DFT results

Compound; Space group; System; Method; Remark; Total magnetization of the cell [Bohr magnetons]; Maximum local spin moment [Bohr magnetons]
Rb4Cl3Br; I4/mmm; Ba substituting for Rb (next to 2 Br and 4 Cl), 1 in 16; WC; doubtful; 0.250; 0.124
NaLa2RuO6; P21/c, #14; Ba atom occupying a La lattice site, 1/8 substitution; r2SCAN; not the ground state; 11; 1.681
Ga4Al3P3As4; R3m, #160; neutral native P interstitial, supercell of 42 atoms; LDA; doubtful; 0.308; 0.030
WO3; Pm-3m, #221; Au atom occupying a W lattice site, 1/8 substitution; LDA; doubtful; 0.333; 0.025
CuHgF5; C2/m, #12; Al atom occupying a Hg lattice site, 1/4 substitution; r2SCAN+D3(BJ)-ATM; -; 1; 1.148
scheelite-type SrCrO4; -; vanadium atom occupying a Cr lattice site, 25% V doping; PBEsol; -; 1; 0.176
open-framework Si (Si24); -; Be on a lattice site (site 2 of 3), 1.67% Be doping; TPSSh; -; 0.000; 0.077
CsHgAlF6; P312, #149; neutral native Cs interstitial, supercell of 27 atoms; r2SCAN; -; 1; 0.336